Compound	Symmetry	Theory	R(450 nm) [%]	R(550 nm) [%]	R(633 nm) [%]	R(650 nm) [%]
AlAg3Sc4	R-3m	DFT (r2SCAN)	45	44	46	47
In7Zn	Fm-3m	DFT (r2SCAN)	91	91	90	90
Ta2RhC	R-3m	DFT (r2SCAN)	45	55	54	54
Zn6V	Fm-3m	DFT (r2SCAN)	45	41	45	46
ZnPd3B	Cc	DFT (r2SCAN)	47	49	50	51
Ir2MnTi	P4/mmm	DFT (r2SCAN)	61	60	58	58
SnAu4Sb3	Pm-3m	DFT (r2SCAN)	82	80	79	79
Sn2PdSc	I4/mmm	DFT (r2SCAN)	59	64	69	69
Bi2Au2Pd	C2/m	DFT (r2SCAN)	61	66	68	69
Ca3Cu8Ga	R3m	DFT (r2SCAN)	54	58	65	65
Al6Pd3Mg	P21/m	DFT (r2SCAN)	56	56	57	57
Y4Ni3Si	Pmm2	DFT (r2SCAN)	50	59	58	59